First-principles data

Calculations on a neutral In atom on Si's site in chlorine-passivated silicon (110) surface (periodic surface cell, 1.25 nm²) with r²SCAN+rVV10 (remark: includes the strain of a crowded layer) yield an avg. In-host bond length (top atomic layer) of 2.62 Å, a mean In–host bond length with In one atomic layer below the topmost layer of 2.55 Å, a mean distance from In in the third atomic layer to its bonded host neighbours of 2.54 Å, a mean length of the In atom's bonds to the host (in the fourth atomic layer) of 2.54 Å, a d_avg of the In–host bonds with In in atomic layer 6 of 2.53 Å and a mean length of the In atom's bonds to the host (in the top atomic layer, without that site's Cl) of 2.50 Å.

Calculations on Mo(CO)6 adsorbed on a full inhibitor layer of pyrrole (bound by pyrrole → C4H4N* + ½ H2; 4.6 per nm²), less one molecule per cell, on bare Mo(110) (1.54 nm² cell) with transition-state theory on r²SCAN+rVV10 (remark: not checked against measurements; with estimated vibrations) yield a log10(k_des/s⁻¹) for molecular desorption at 150 °C of 12.5.

Calculations on a layer of adsorbed NH2 on Si-terminated C49 TiSi2(021) (lattice parameters a < c < b) (cell cross-section 1.36 nm^2) with RPBE//rev-vdW-DF2 (remark: not checked against measurements) yield a mean formation energy per adsorbate at 0.7 per nm², against NH3(g) and H2(g) of -0.89 eV, a mean formation energy per adsorbate at 3.7 per nm², against NH3(g) and H2(g) of -0.53 eV, a mean formation energy per adsorbate at 5.2 per nm², against NH3(g) and H2(g) of -0.43 eV and a mean formation energy per adsorbate at 7.4 per nm², against NH3(g) and H2(g) of -0.32 eV.

Calculations on the etch step (*Si)2(*SiH)Si(OH) + HF(g) + H2O(g) → (*Si)(*SiH)SiF(OH) + *SiH + H2O(g) (HF breaking the Si-Si back bond, with H2O as the proton's relay) on Si(100)-(2×1) with one OH and one H on each dimer, all OH on the same side of the dimer row (1.18 nm^2 surface supercell) with HSE06-D3(BJ)//r²SCAN+rVV10 with a CCSD(T) cluster correction (remark: r2SCAN+rVV10 missed its lab check on barriers; a higher saddle may lie on the way) yield an intrinsic activation energy (relative to the adsorbed reactant) of 2.00 eV, a transition-state energy relative to the separated reactants of 0.73 eV and an ETS − E_products(ads) of 2.12 eV.

With HSE06 on r²SCAN geometries, we obtain for an In atom (neighbours O at 2.10, 2.14, 2.14, 2.19, 2.24 and 2.47 Å; nearest metal Zn at 3.01 Å; 4.21 Å from the defect) at an O vacancy (charge +1; the missing O was bonded to 1 In, 1 Ga and 1 Zn; nearest metals In at 1.9 Å, Zn at 2.3 Å, Ga at 2.6 Å, In at 3.0 Å and In at 3.2 Å) in In-Ga-Zn oxide (amorphous, 2:3:1 metal atomic ratio) (remark: not checked against measurements; a learned potential made the glass; this method's Ga and In couplings were 30 to 70% too small in two measured radicals; the isotropic part lacks core polarization; this form is never the stable one in HSE06) an isotropic hyperfine constant A_iso of ¹¹⁵In of 78.0 MHz, a smallest-magnitude principal value of the ¹¹⁵In hyperfine tensor of 77.4 MHz, an intermediate-magnitude principal value of the ¹¹⁵In hyperfine tensor of 77.5 MHz and an A_max(¹¹⁵In) (hyperfine principal value of largest magnitude) of 79.2 MHz.

Calculations on hydrogen-occupied oxygen vacancy (one H) in a-In-Ga-Zn-O, metal atomic ratio In:Ga:Zn = 1:2:1 (avg. over sites) with HISS (remark: a learned potential made the glass; not checked against measurements; some of its traps are shallow in r2SCAN, and may ionise in a larger cell) yield a trap depth Ec − Et (+/-) of -0.26 eV and a thermodynamic transition level ε(+1/-1) measured downwards from the CBM, after any downhill hop in each charge state of -0.36 eV.

With r²SCAN, we obtain for interstitial Si in Ta2Si (I4/mcm) (remark: this method missed its lab check on diffusion in compounds) an Em along c of 1.05 eV and a defect formation energy plus migration barrier along the c axis, stoichiometric crystal at 300 °C of 6.38 eV.

Calculations on the gas-phase dissociative ionization e⁻ + SnMe3(dmp) → SnMe2(dmp) + CH3⁺ + 2 e⁻ (dmp: 3-dimethylaminopropyl) with PBE0-D3(BJ)//ωB97X-D3(BJ) (remark: not checked against measurements) yield a thermochemical threshold at 0 K of 12.79 eV.

With PBE0-D3(BJ)//ωB97X-D3(BJ), we obtain for gaseous IrMeCl3 (name: trichloro(methyl)iridium) (remark: not checked against measurements; a ground state's spin is unsure) an adiabatic electron affinity of 3.21 eV and a VDE (anion) of 3.44 eV.

Calculations on wurtzite AlN with Mg on 12.5% of the cation sites and Zr on 12.5% of the cation sites, with the dopants filling adjacent basal planes in turn (stress-free, Al36Mg6Zr6N48 cell) with LDA yield a static dielectric tensor component ε11 = ε22 at constant strain (3 ∥ c) of 9.56 and a c-axis static dielectric constant, strain-clamped of 10.57.

With rev-vdW-DF2, we obtain for the bond scission of adsorbed CHCHCHCO that gives CCHCHCO* and H* on ruthenium (0001) a C-H bond length in the transition state (breaking bond) of 1.59 Å, a TS imaginary mode frequency with a frozen slab (absolute value) of 802 cm⁻¹, a net QTAIM charge on the adsorbate in the transition state of -1.05 e and a zero-point energy contribution to the forward activation barrier of -0.11 eV.

Calculations on an O atom (of a hydroxyl; neighbours Zn at 2.19 Å (which has 4 O), In at 2.20 Å (5 O), In at 2.28 Å (6 O); H at 0.971 Å; 0.97 Å from the defect) at an O vacancy holding two H (charge +2; as one H on metal and a hydroxyl; the missing O was bonded to 1 In and 2 Ga; nearest metals Ga at 1.7 Å, In at 2.2 Å, Ga at 2.5 Å, Zn at 3.0 Å and Ga at 3.5 Å) in low-density non-crystalline InGaZnO4 (mass density 5.53 g/cm³) with HSE06 on r²SCAN geometries (remark: such values missed their lab check; a learned potential made the glass) yield a ¹⁷O quadrupolar coupling constant C_Q of -5.95 MHz and an EFG asymmetry parameter η of 0.86.

With rev-vdW-DF2, we obtain for Si(nPr)(OMe)3 adsorbed on bare RuO2(110) (molecular adsorbate, areal density 0.85 nm⁻²) a d_min(O_ads-Ru_surf) of 2.19 Å.

With ωB97M-V/SMD//B3LYP-D4 with no outer waters, we obtain for the aqueous conversion of [Cu(C6H15NO3)(H2O)]⁺ (roughly tetrahedral, singlet, ligand bound by 2 alcohol OH and 1 amine N, protonated at alcohol O and coordinated alcohol O ×2) to [Cu(C6H15NO3)(H2O)2]⁺ (tetrahedral, singlet, ligand bound by 1 alcohol OH and 1 amine N, protonated at alcohol O ×2 and coordinated alcohol O) (balanced by liquid water; ligand, in any protonation state: triethanolamine) (remark: not checked against measurements) a ΔG⦵ at 25 °C of 23.4 kJ/mol.

With r²SCAN, we obtain for La-substituted GaN in the layered hexagonal phase, kept flat, with La at 8.33% cation-site occupancy (in-plane lattice fixed to that of wurtzite (0001) at 0% biaxial strain, one Ga44La4N48 special quasirandom structure) (remark: not checked against measurements) a relative energy (wurtzite film = 0) of 492.4 meV per formula unit.

With r²SCAN+rVV10, we obtain for Li adatom on a free-standing 1T-TiS2 monolayer with a nearest-neighbour S divacancy across the layer, one vacancy in the top and one in the bottom face (in its adsorbed configuration) (remark: this method missed its lab check) a distance of the atom from the monolayer mid-plane of 2.74 Å.

Calculations on gaseous HfF(NMe2) (name: (dimethylamido)fluorohafnium) with binary-encounter-Bethe (BEB) theory on Hartree-Fock orbitals with an ωB97M-V threshold (remark: not checked against measurements; Hartree-Fock's electronic state may differ from DFT's) yield a peak electron-impact TICS of 13.2 Å² and an electron energy at the ionization cross section maximum of 72 eV.

Calculations on a Zn atom (neighbours O at 1.90, 1.91 and 1.93 Å; nearest metal Zn at 3.09 Å; 2.34 Å from the defect) at an O vacancy (charge +2; the missing O was bonded to 4 Zn; nearest metals Zn at 1.9 Å, Zn at 2.3 Å, Zn at 2.3 Å, Zn at 2.6 Å and Zn at 3.1 Å) in amorphous indium zinc oxide with an atomic In:Zn ratio of 1:5 with LAK on r²SCAN geometries (remark: such values missed their lab check; a learned potential made the glass) yield a C_Q (e²qQ/h) of ⁶⁷Zn of 52.6 MHz and an EFG asymmetry parameter η of 0.27.

With GGA-PBEsol, we obtain for an atomic H adsorbate on the (111)-oriented surface of cubic Pt (Fm-3m) (surface: vicinal (332) (unreconstructed), step: B (close-packed, triangular microfacet), terrace width: 12.8 Å, coverage: 1 H/8.3 Å of step, site: hcp at step, coordination: 1 Pt_edge + 2 Pt_terrace) (remark: converged only to about 0.04 eV) a work function minus that of the bare surface of -0.02 eV.

With r²SCAN+rVV10, we obtain for Ga-substituted wurtzite Al0.75Sc0.25N (16.7% cation-site substitution) ((0001) film, -2% epitaxial strain, one Al28Sc12Ga8N48 SQS supercell) a mean qB(Al) of 2.50 e, a mean qB(Ga) of 1.65 e, a mean qB(Sc) of 1.88 e and a mean qB(N) of -2.20 e.

Calculations on the aqueous equilibrium C6H20N4²⁺ ⇌ C6H19N4⁺ + H⁺ (ligand, in any protonation state: triethylenetetramine) with DLPNO-CCSD(T)/CBS//B3LYP-D4 plus ωB97M-V/SMD solvation with no outer waters and a literature proton hydration energy (remark: the same calculation in ωB97M-V/SMD missed its lab check; the method's mean absolute error on like measurements is 3.2 log units) yield a dissociation constant (pKa, 25 °C) of 8.5.

Calculations on an O atom (neighbours Ga at 1.85 Å (which has 4 O), Ga at 1.93 Å (5 O), Ga at 1.99 Å (5 O); 1.76 Å from the defect) at an O vacancy (charge +1; the missing O was bonded to 3 Ga; nearest metals Ga at 1.5 Å, Ga at 2.4 Å, Ga at 2.7 Å, Ga at 2.8 Å and Ga at 3.1 Å) in amorphous indium gallium oxide with an atomic In:Ga ratio of 1:5 with HSE06 on r²SCAN geometries (remark: a learned potential made the glass; it may ionize in a larger cell; this form is never the stable one in HSE06) yield an atomic s spin population ρs in the PAW sphere of 0.007 electrons and a np↑ − np↓ within the atomic PAW sphere of 0.028 electrons.

Calculations on V_O defect in the interface region of a-HfO2 on a-In3GaZn2O8 (0.5 Å deep in the a-In3GaZn2O8 layer measured from interface 1, bonded to 1 Ga, 1 Hf and 1 Zn) with r²SCAN (remark: one site in one model; shallow levels aren't counted; a lower structure may be missing) yield a stable charge state at the VBM of amorphous In3GaZn2O8 of 2 e and a most stable charge state when EF lies at the CBM of a-In3GaZn2O8 of 0.00 e.

With r²SCAN, we obtain for silicon diffusing by the vacancy mechanism in trigonal Nb2N (niobium nitride) (P-31m) (on the Nb sublattice, in a pair with one Nb vacancy) a Bader charge of Si in the lowest-energy configuration of 0.15 e, a Si magnetic moment in the lowest-energy configuration of 0.0 Bohr magnetons, a relaxation volume in the lowest-energy state of -3.8 Å3 and a nearest silicon-nitrogen separation in the lowest-energy state of 1.85 Å.